r²SCAN+rVV10 gives Ba3Se4I2(110) surface (C2/c, #15) (top layer I, then Se) a change in distance of the outermost I atoms from the slab midplane on relaxation of -0.15 Å.
DFT (r2SCAN) gives chalcopyrite AgAlS2(110) surface (top layer S, then AgAl) a change in distance of the outermost S atoms from the slab midplane on relaxation of 0.34 Å.
DFT (r2SCAN) gives Fe3Ge(110) surface (Pm-3m, #221) (top layer half a layer of Fe, then FeGe) a change in distance of the outermost Fe atoms from the slab midplane on relaxation of -0.23 Å.
DFT (r2SCAN) predicts that MnFeSi(10-10) surface (P-62m, #189) (top layer Mn, then Si) has a change in distance of the outermost Mn atoms from the slab midplane on relaxation of -0.09 Å.
DFT (r2SCAN) gives NaCl-type CsF(110) surface (top layer CsF, then CsF) a change in distance of the outermost Cs atoms from the slab midplane on relaxation of -0.04 Å and a change in distance of the outermost F atoms from the slab midplane on relaxation of -0.20 Å.
DFT (r2SCAN) gives LaAgZnAs2(11-20) surface (P3m1, #156) (top layer LaAgZnAs2, then LaAgZnAs2) a change in distance of the outermost Zn atoms from the slab midplane on relaxation of -0.58 Å, a change in distance of the outermost Ag atoms from the slab midplane on relaxation of -0.09 Å and a change in distance of the outermost La atoms from the slab midplane on relaxation of -0.13 Å.
DFT (r2SCAN) predicts that the (001) surface of Na2Cu2ZrS4 (C2/m) (ending in Na over S) has a change in distance of the outermost Na atoms from the slab midplane on relaxation of -0.48 Å.
r²SCAN+U gives MnSnVF6(10-12) surface (P-31c, #163) (top layer 2 F, then 2 F and MnV) a change in distance of the outermost F atoms from the slab midplane on relaxation of -0.18 Å.
DFT (r2SCAN) gives ScSi(210) surface (Pnma, #62) (top layer Si, then Sc) a change in distance of the outermost Si atoms from the slab midplane on relaxation of 0.07 Å.
DFT (r2SCAN) gives LaRu3B2(10-10) surface (P6/mmm, #191) (top layer half a layer of LaRu, then B) a change in distance of the outermost Ru atoms from the slab midplane on relaxation of -0.30 Å and a change in distance of the outermost La atoms from the slab midplane on relaxation of -0.36 Å.
DFT (r2SCAN) gives MnGaGe(100) surface (P4/nmm, #129) (top layer MnGaGe, then MnGaGe) a change in distance of the outermost Mn atoms from the slab midplane on relaxation of 0.07 Å, a change in distance of the outermost Ga atoms from the slab midplane on relaxation of -0.09 Å and a change in distance of the outermost Ge atoms from the slab midplane on relaxation of -0.02 Å.
r²SCAN+rVV10 gives the (11-20) surface of Sr4OCl6 (P63mc) (ending in Cl (out of SrCl2) over SrCl (out of SrCl2) and Sr2OCl2) a change in distance of the outermost Cl atoms from the slab midplane on relaxation of -0.07 Å.
r²SCAN+rVV10 gives rock-salt HgTe(110) surface (top layer half a layer of HgTe, then HgTe) a change in distance of the outermost Hg atoms from the slab midplane on relaxation of -0.38 Å and a change in distance of the outermost Te atoms from the slab midplane on relaxation of -0.07 Å.
DFT (r2SCAN) gives ordered Sr2Mg0.5Zn0.5(100) surface (P4/mmm, #123) (top layer half a layer of Sr2Mg, then Sr2Zn) a change in distance of the outermost Sr atoms from the slab midplane on relaxation of -0.37 Å and a change in distance of the outermost Mg atoms from the slab midplane on relaxation of -0.69 Å.
r²SCAN+rVV10 gives anti-Ruddlesden–Popper Ca4Bi2O(107) surface (top layer half a layer of CaBi2, then Ca) a change in distance of the outermost Bi atoms from the slab midplane on relaxation of -0.03 Å and a change in distance of the outermost Ca atoms from the slab midplane on relaxation of -0.12 Å.
DFT (r2SCAN) gives Sc3Au2Ga4(010) surface (C2/m, #12) (top layer Sc3Au2Ga4, then Sc3Au2Ga4) a change in distance of the outermost Ga atoms from the slab midplane on relaxation of 0.19 Å and a change in distance of the outermost Au atoms from the slab midplane on relaxation of -0.07 Å.
DFT (r2SCAN) gives WRu3(10-11) surface (P6_3/mmc, #194) (top layer 2 Ru, then WRu) a change in distance of the outermost Ru atoms from the slab midplane on relaxation of -0.13 Å.
r²SCAN+rVV10 predicts that the (100) surface of InSeF (C2/m) (ending in Se over F) has a change in distance of the outermost Se atoms from the slab midplane on relaxation of 0.04 Å.
r²SCAN+U gives the (0001) surface of InAlW2O8 (P-3m1) (ending in half a plane of In over O) a change in distance of the outermost In atoms from the slab midplane on relaxation of -0.17 Å.
r²SCAN+U gives NiGa2O4(001) surface (Imma, #74) (top layer half a layer of Ga2O4, then Ga) a change in distance of the outermost Ga atoms from the slab midplane on relaxation of -0.46 Å and a change in distance of the outermost O atoms from the slab midplane on relaxation of 0.20 Å.
DFT (r2SCAN) gives Y3Ag3Ga8(100) surface (Immm, #71) (top layer Y3Ag3Ga8, then Y3Ag3Ga8) a change in distance of the outermost Ga atoms from the slab midplane on relaxation of 0.19 Å and a change in distance of the outermost Ag atoms from the slab midplane on relaxation of -0.05 Å.
DFT (r2SCAN) gives the (10-11) surface of Mg3N2 (R-3c) (ending in Mg over N, Mg and N) a change in distance of the outermost Mg atoms from the slab midplane on relaxation of -0.18 Å.
DFT (r2SCAN) gives CoNb4S8(0001) surface (P6_3/mmc, #194) (top layer half a layer of Co, then 4 S) a change in distance of the outermost Co atoms from the slab midplane on relaxation of -0.33 Å.
DFT (r2SCAN) gives CrNiP(001) surface (Pnma, #62) (top layer Cr, then P) a change in distance of the outermost Cr atoms from the slab midplane on relaxation of -0.03 Å.
DFT (r2SCAN) gives BaZn2Al2(001) surface (I4/mmm, #139) (top layer half a layer of Ba, then Zn) a change in distance of the outermost Ba atoms from the slab midplane on relaxation of -0.15 Å.
DFT (r2SCAN) gives the (100) surface of cubic ReO3 (Pm-3m) (ending in half a plane of O over ReO2) a change in distance of the outermost O atoms from the slab midplane on relaxation of 0.13 Å.
DFT (r2SCAN) predicts that alpha-SrCN2(010) surface (Pnma, #62) (top layer SrCN2, then SrCN2) has a change in distance of the outermost Sr atoms from the slab midplane on relaxation of -0.18 Å, a change in distance of the outermost C atoms from the slab midplane on relaxation of -0.11 Å and a change in distance of the outermost N atoms from the slab midplane on relaxation of -0.12 Å.
DFT (r2SCAN) gives Ir2S3(100) surface (Pbcn, #60) (top layer S, then Ir) a change in distance of the outermost S atoms from the slab midplane on relaxation of 0.00 Å.
DFT (r2SCAN) gives Ba3Ag(021) surface (Cmcm, #63) (top layer Ba, then Ag) a change in distance of the outermost Ba atoms from the slab midplane on relaxation of -0.14 Å.
r²SCAN+rVV10 predicts that the (111) surface of antiperovskite Sr3SnO (Pm-3m) (ending in half a plane of O over Sr3Sn) has a change in distance of the outermost O atoms from the slab midplane on relaxation of -0.41 Å.
DFT (r2SCAN) predicts that SrPdAgGe2(001) surface (I-4m2, #119) (top layer half a layer of Sr, then Ge) has a change in distance of the outermost Sr atoms from the slab midplane on relaxation of -0.35 Å.
DFT (r2SCAN) gives Sr(SCN)2(100) surface (C2/c, #15) (top layer S, then C) a change in distance of the outermost S atoms from the slab midplane on relaxation of 0.02 Å.